DFT results

r2SCAN ΔSCF on r2SCAN+rVV10 geometries gives a surface Zr atom (bonded to 6 O; 1.3 Å below the adsorbate-free surface's top heavy atom) beside the adsorbed product of the step O-H* + GaMe3 → O-GaMe2* + CH4 on hydroxylated monoclinic ZrO2(-111), with 4.5 bridging OH per nm² (coverage 0.75 per nm²) (remark: its lab check passed, but had no case like this; the product may have lower forms; less sure for a transition metal in a compound) a Zr 3d5/2 chemical shift referenced to the substrate's own Zr 3d5/2 line of 0.38 eV, a Zr 3d5/2 initial-state shift vs. the substrate line of 0.31 eV and a final-state contribution to the Zr 3d5/2 core-level shift relative to the substrate peak of 0.07 eV.